Computed values

| Formula | Space group | Case | Theory | Remark | Result |
|---|---|---|---|---|---|
| sapphire (aluminium oxide) | - | Sc on the Al site (Sc(Al)), charge-state-specific ground-state geometry | DFT-HSE06 | the supercell may bias an open shell's anisotropy; not checked against measurements | change in charged-state formation energy at E_F = VBM, q = -1, hydrostatic ΔV/V = -1.5% 258 meV; change in charged-state formation energy at E_F = VBM, q = -1, hydrostatic ΔV/V = +1.5% -255 meV; strain-induced shift in formation energy under -2% in-plane biaxial strain on (001), q = -1, E_F = E_VBM 555 meV; strain-induced shift in formation energy under +2% in-plane biaxial strain on (001), q = -1, E_F = E_VBM -836 meV; strain-induced shift in formation energy for the lowest-energy defect orientation, uniaxial stress along [100], -1% strain, q = -1, E_F = E_VBM 86 meV; strain-induced shift in formation energy for the lowest-energy defect orientation, uniaxial stress along [100], +1% strain, q = -1, E_F = E_VBM -150 meV |
| rhombohedral lanthanum aluminum oxide | R-3c, #167 | Sr on the La site (Sr(La)), charge-state-specific ground-state geometry | DFT-HSE06 | rough, as the host's stress is far from linear; not checked against measurements | change in charged-state formation energy at E_F = VBM, q = -1, hydrostatic ΔV/V = -1.5% 4 meV; change in charged-state formation energy at E_F = VBM, q = -1, hydrostatic ΔV/V = +1.5% -6 meV; strain-induced shift in formation energy under -2% in-plane biaxial strain on (001), q = -1, E_F = E_VBM -20 meV; strain-induced shift in formation energy under +2% in-plane biaxial strain on (001), q = -1, E_F = E_VBM -78 meV; strain-induced shift in formation energy for the lowest-energy defect orientation, uniaxial stress along [100], -1% strain, q = -1, E_F = E_VBM -80 meV; strain-induced shift in formation energy for the lowest-energy defect orientation, uniaxial stress along [100], +1% strain, q = -1, E_F = E_VBM -30 meV |
| alpha-quartz silicon(IV) oxide | P3221, #154 | C-Na pair (C(Si)–Na(i)), charge-state-specific ground-state geometry | DFT-HSE06 | not checked against measurements | change in charged-state formation energy at E_F = VBM, q = +1, hydrostatic ΔV/V = -1.5% -84 meV; change in charged-state formation energy at E_F = VBM, q = +1, hydrostatic ΔV/V = +1.5% 100 meV; strain-induced shift in formation energy under -2% in-plane biaxial strain on (001), q = +1, E_F = E_VBM -132 meV; strain-induced shift in formation energy under +2% in-plane biaxial strain on (001), q = +1, E_F = E_VBM 238 meV; strain-induced shift in formation energy for the lowest-energy defect orientation, uniaxial stress along [100], -1% strain, q = +1, E_F = E_VBM -76 meV; strain-induced shift in formation energy for the lowest-energy defect orientation, uniaxial stress along [100], +1% strain, q = +1, E_F = E_VBM 29 meV |
| diamond cubic Si | Fd-3m | Pt on Si's site next to interstitial O, in its lowest form at each charge | DFT-HSE06 | - | change in charged-state formation energy at E_F = VBM, q = -1, hydrostatic ΔV/V = -1.5% 94 meV; change in charged-state formation energy at E_F = VBM, q = -1, hydrostatic ΔV/V = +1.5% -92 meV; strain-induced change in formation energy of the defect in charge state -1 with the Fermi level at the valence band maximum, most favourable orientation, (001) biaxial strain of +2% -470 meV; strain-induced shift in formation energy for the lowest-energy defect orientation, uniaxial stress along [110], -1% strain, q = -1, E_F = E_VBM -99 meV; strain-induced shift in formation energy for the lowest-energy defect orientation, uniaxial stress along [110], +1% strain, q = -1, E_F = E_VBM -195 meV |